First-principles data

Formula, Symmetry, System, Theory, Remark, Result, expt.
CuZr, "Cm, no. 8", "under uniaxial strain of -4.5% in the [001] direction, other dimensions fixed", DFT-PBEsol, -, density of states within about 0.2 eV of the Fermi energy 0.998 states/eV per atom; strain-induced change in total energy 20.23 meV atom⁻¹; σ_uniaxial (tensile > 0) -8.694 GPa, -
Fe4STe3, "P4mm, no. 99", "under biaxial strain of +4.5% in the (001) plane, other dimensions fixed", rev-vdW-DF2, -, density of states within about 0.2 eV of the Fermi energy 0.809 states/eV per atom; spin polarisation near the Fermi level 14.30 %; largest local magnetic moment (spin contribution) 1.948 Bohr magnetons; MAE per atom (> 0 for easy axis) 0.032 meV atom⁻¹; magneto-crystalline anisotropy energy (MAE) per volume (positive values favour an easy axis) 0.236 MJ/m³; orbital magnetic moment of the most magnetic element 0.050 Bohr magnetons, -
COSe, "R3m, no. 160", "(10-10) biaxial strain, ε = +3%", r2SCAN+D3(BJ), -, lowest optical-branch frequency at the BZ center (negative for an imaginary mode) 79.94 cm^-1, -
La2Au4Zn2AlGa, C222, +5.4% shear strain between [100] and [010], DFT-PBEsol, -, strain-induced change in total energy 5.727 meV atom⁻¹; shearing stress 1.665 GPa, -
FePb4, "P4/mcc, no. 124", -, PBEsol+SOC, -, largest local magnetic moment (spin contribution) 2.132 Bohr magnetons; maximum absolute local orbital moment 0.279 Bohr magnetons, -
Ag9Al5Ga, "R3, no. 146", -, DFT-r2SCAN, -, lattice constant a 7.608 Å; c-axis length 16.14 Å; ρ 7.238 g/cc; mean nearest-neighbour (NN) spacing 2.647 Å, -
NiAuSn4, P4/mmm, on the lattice of NiAuIn4, DFT-PBEsol, -, density of states within about 0.2 eV of the Fermi energy 0.414 states/eV per atom, -
Sr2HfPtO6, "C2/m, no. 12", pressure: 10 GPa, DFT-HSE06, -, longest Sr bond length in the first coordination shell 3.151 Å; volume strain ε_V -4.723 %, -
fct PtCo, -, -, DFT-HSE06, not the ground state, computed E_gap 0.00 eV, "PtCo (phase not stated): band gap = 0 eV (metallic, no gap)"
Ba2CN2H2, "P-3m1, no. 164", -, DFT-PBEsol, -, ΔH_f -0.68 eV per atom, -
WMnFeGa, "P4_222, no. 93", -, AM05, -, ΔH_f -0.13 eV per atom, -
Zr4SiCdC2, "P-6m2, no. 187", -, PET-MAD-S 1.6 (machine-learned potential), -, B_0 121 GPa, -
TaMnAu6, "C2/m, no. 12", -, PBEsol+DMFT, -, maximum dynamically screened moment of a d shell in the paramagnetic state 3.903 Bohr magnetons; largest instantaneous d-shell magnetic moment 3.978 Bohr magnetons, -
Sr3CoZnO6, "R-3c, no. 167", magnetic ordering: ferromagnetic, DFT-PBEsol, -, ΔH_f -2.20 eV per atom, -
Y3ScO6, "R3, no. 146", [0001] axis strained uniaxially by +0.8%, AK13, doubtful, harmonic average of the effective mass of holes over crystal directions 2.765 m₀, -
Y3GaAl3P7, "R3m, no. 160", -, DFT-r2SCAN, -, computed E_gap 1.64 eV, -